silicon vacancy close to the interface between a SiO2 overlayer and 4H-SiC(11-20), 5.3 Å into the 4H-SiC from interface 1, at a site bonded to 4 C, Fermi level at the VBM of 4H-SiC, against Si
functional: DFT-HSE06
remark: one site in one model; the defect moves or rebonds away from this site; not checked against measurements
formation energy (charge +2): 4.15 eV
formation energy (charge +1): 5.43 eV
formation energy (charge 0): 7.47 eV

NH2NH on Ru(0001) with 2.0 preadsorbed CH2CHCHCH2 per nm², slab area 1.02 × 10⁻¹⁴ cm² per cell
functional: optB88-vdW//rev-vdW-DF2
remark: the same calculation in rev-vdW-DF2 missed its lab check on clean surfaces
formation energy (against NH3(g) and H2(g)): 0.48 eV
change in adsorption energy from the clean surface (positive if weaker): 0.40 eV